Calculated properties

A neutral Ti-site vacancy (site 4 of 4) in Ti2CuAl (P3m1) (periodic cell with 32 atoms) was studied in r²SCAN, where its N(E) within ~0.4 eV of E_F equals 0.796 states/eV per atom.
Within r²SCAN, a neutral Cr-on-Ti antisite defect in TiCrCo2 (P4/mmm) (periodic cell with 32 atoms) (remark: doubtful) is found to have a N(E) within ~0.4 eV of E_F of 0.510 states/eV per atom, a spin polarisation of the electronic states near the Fermi level of 69.39 %, a total spin moment per cell of 34.93 μB and a maximum site-projected spin moment of 2.469 μB.
A neutral Si-site vacancy (next to 2 C) in Si4C3Ge (Amm2) (periodic cell with 32 atoms) was studied in LDA, where its N(E) within ~0.4 eV of E_F equals 0.135 states/eV per atom.
Zr4Ti7VMo4 (I4/mmm) (mid pair) was studied in r²SCAN+D3(BJ)-ATM+SOC, where its N(E) within ~0.4 eV of E_F equals 1.321 states/eV per atom.